* Cu5Be2B5Te12 in I-4: hybrid DFT (HSE06) calculated minimum direct energy gap 1.96 eV
* SnO2 in Pnma: r²SCAN+rVV10 calculated minimum direct energy gap 2.19 eV [measured: SnO2 (P42/mnm): band gap = 3.6 eV (bulk)]